The band of the scissor of NH2 bonded to Si (4 modes per cell) on Si(100)-(2×1):H,NH2 (one of each per dimer, NH2 at the same end of every dimer in a row) (1.2 nm² cell) was studied in rev-vdW-DF2, where its intensity-weighted ⟨ν̃_harm⟩ equals 1525 cm^-1.